Calculated properties

crystal	symmetry	case	functional	result
aluminium nitride	F4̄3m	uniaxial strain ε = -3% along [110]	CHGNet 0.3.0 (machine-learned potential)	strain energy per atom 5.939 meV per atom; σ (uniaxial, tension positive) -5.457 GPa
Cu2 Na1 Rb1 Se2	P3̄m1	-	PBEsol	G_VRH 23.56 GPa; E_VRH 59.33 GPa; c11 113.1 GPa; c12 46.15 GPa; c13 16.23 GPa; c33 42.30 GPa
S8 Ti3 Zr1	P1	-	GFN1-xTB (tight binding)	volume per atom 18.0 Å3/atom
Ge2 La1 Mg1 Zn2	P3̄m1	-	SevenNet-l3i5 (machine-learned potential)	volume per atom 20.1 Å3/atom
C4 Ca2 N4 S3 Se1	P1	-	PBEsol	Debye temperature from elastic wave velocities 338.7 K
Hf4Mo	I4/m	-	r²SCAN	volume per atom 20.8 Å3/atom
InTeS	Cmcm	at 3 GPa	r²SCAN	lowest optical phonon frequency at Γ (imaginary shown as negative) -47.67 cm⁻¹
As1 Rb2 Sb1 Zn2	P6̄m2	-	WC	E_form -0.37 eV atom⁻¹